Calculations on Ga<sub>2</sub>In<sub>2</sub>PSb<sub>3</sub> in Amm2, orthorhombic with vdW-DF-cx yield a volume of 30.2 Å³ per atom. With PBEsol, we obtain for the (111) surface of SrH2 in Fm-3m (6.8 Å film) an ionization energy of 4.30 eV. Calculations on the cubic sodium selenoantimonate(001) surface (11.1 Å film) with r2SCAN+D4 yield an electron affinity of 4.39 eV. Calculations on a carbon atom occupying a nitrogen lattice site (CN) (site 3 of 4) in InN<sub>6</sub>Sc<sub>5</sub> in P2/m, monoclinic (1 in 12) with PBEsol (remark: doubtful: it includes the strain energy of another functional's geometry) yield a substitution energy of 4.09 eV. With PET-OMat-S (machine-learned potential), we obtain for an antimony atom occupying a bismuth lattice site (SbBi) in NiAs-type platinum monobismuthide in P6<sub>3</sub>/mmc, hexagonal (1 in 16) a substitution energy of -0.30 eV. Calculations on C<sub>4</sub>Hf<sub>2</sub>NbTa in P2/m, monoclinic with PBE yield a density of states within about 0.4 eV of the Fermi level of 0.288 states/eV per atom. Calculations on the (100) surface of NbW in Cmmm (8.0 Å film) with PBE yield a work function of 3.81 eV. Calculations on a neutral missing nitrogen atom (VN) (site 3 of 3) in ordered Ta<sub>0.8</sub>Nb<sub>0.2</sub>N in P-6m2, hexagonal (40-atom cell) with r2SCAN+SOC yield a density of states within about 0.4 eV of the Fermi level of 0.127 states/eV per atom.